First-principles data

crystal; space group; case; theory; remark; result; experimental value
Sc2RuPd; Fm-3m, cubic; -; PET-OMat-S (machine-learned potential); -; energy of formation -0.75 eV/atom; -
Sb; Im-3m, cubic; -; GGA-PBEsol; -; "density of states within about 0.2 eV of the Fermi level 0.604 states/eV per atom; mean Fermi velocity 14.56 10⁵ m/s"; -
LiLa2AgO2S2; P-4m2, tetragonal; -; HSE; -; "calculated smallest direct gap 3.373 eV; hole mass (harmonic mean over directions) 0.678 m_e"; -
ScNbInC; P-3m1, trigonal; -; r2SCAN+SOC; -; density of states within about 0.2 eV of the Fermi level 0.387 states/eV per atom; -
ordered KBr0.8I0.2; C2/m, monoclinic; -; OFR2; doubtful: it includes the strain energy of another functional's geometry; energy of formation -1.90 eV/atom; -
TiNbCr2N4; Pmm2, orthorhombic; under 4.5 GPa; PBEsol+DMFT; -; calculated band gap 0.00 eV; -
ordered Hf0.25Zr0.25Ti0.5Te2; P2/m, monoclinic; -; HSE06+D3(BJ); -; calculated band gap 0.00 eV; -
Au3Cu; Pmmn, orthorhombic; -; MACE-MPA-0 (machine-learned potential); -; energy of formation -0.01 eV/atom; Au3Cu (phase not stated): formation enthalpy -16.1 kJ/mol, or -0.0417 eV/atom (298 K)